Computed values

rev-vdW-DF2//r²SCAN+rVV10 predicts that C2H4 on Si0.5Ge0.5(100)-(2×1):Cl, one Cl on every dimer atom (coverage 0.82 per nm², reacted: 1 of its C on 1 Ge, 1 of its C on 1 Si, inserted into a surface bond, and in the surface 1 Ge-Si bond opened) (remark: not checked against measurements; one random arrangement of the alloy; other products may be lower) has a reactive adsorption energy from the gas (negative if exothermic) of -0.57 eV. r²SCAN+rVV10 gives wurtzite Al0.75Sc0.25N with Si on 18.8% of the cation sites and compensating vacancies on 6.25% of the cation sites (stress-free, one quasi-random Al24Sc12Si9N48 cell, single domain) (remark: this method missed its lab check) a piezoelectric constant d33 of 20.2 pm/V, a piezoelectric constant d31 of -6.5 pm/V, a piezoelectric constant d15 of -1.8 pm/V and a piezoelectric constant d33,f of a clamped film (along c) of 13.10 pm/V. PBEsol predicts that arsenic-site sulfur in AlAs (aluminum arsenide) (charge +1) has an on-site force constant of S (in any direction) of 6.7 eV/Å². transition-state theory on r²SCAN+rVV10 gives aniline adsorbed on β-Si3N4(0001) surface with OH and NH densities of 6.0 and 6.0 nm⁻², respectively (1.50 nm² cell, gas at 10 Pa) (remark: not checked against measurements; the slab has a lower form) a log10 of the equilibrium fractional coverage by the intact molecule, ignoring reactions (250 °C) of -6.3. HSE06 on r²SCAN geometries gives Sb-substituted Si3Ge (P-4m2, 2.08% of Si atoms replaced, dopant density 7.5×10²⁰ cm⁻³) (ordered alloy, periodic array of neutral dopants, site beside 2 Si and 2 Ge, at the undoped r2SCAN lattice, site symmetry mm2, no spin-orbit coupling) (remark: this method missed its lab check; another form is close in energy, and other methods may prefer it) a calculated change in the band gap on doping (between the host-like band edges) of -0.046 eV. r²SCAN-D4/SMD//B3LYP-D4 with no outer waters predicts that the aqueous conversion of [NiF4(H2O)2]²⁻ (distorted octahedral, triplet) to [NiF4(H2O)]²⁻ (square pyramidal, triplet) (balanced by liquid water) (remark: not checked against measurements; a species may have a lower form) has a standard Gibbs energy change at 25 °C of 8.8 kJ/mol. r²SCAN on HSE06 geometries gives the boron interstitial in monoclinic hafnium oxide [#14] (charge 0, spin 1/2, about C1 symmetry) (remark: this charge is never the stable one) a net spin on all the B atoms of 0.42 electrons, a net spin on all the Hf atoms of 0.28 electrons and a net spin on all the O atoms of 0.30 electrons. ωB97X-D3(BJ) predicts that gaseous Sn(vinyl)4⁺ (doublet, cation of: tetravinyltin) has a zero-point energy of 4.539 eV.